Calculations on Sc2CBr2 in R-3m, No. 166 with HSE06 yield an n-channel DIBL coefficient of 88 mV/V, a channel electron mobility in the transport direction of 88.2 cm²/Vs, a polar optical phonon scattering rate of channel electrons of 45.8 per ps and a SS (nFET) of 75 mV per decade. Calculations on Ba2HgSe3 in Pnma, No. 62 with HSE06 yield an n-channel DIBL coefficient of 59 mV/V, a channel electron mobility in the transport direction of 95.4 cm²/Vs, a polar optical phonon scattering rate of channel electrons of 103.2 per ps and a SS (nFET) of 70 mV per decade.